With rVV10, we obtain for a two-dimensional (2D) nanosheet of MoWS2Te2 in P2/m (2 layers) an electron affinity χ of 5.01 eV.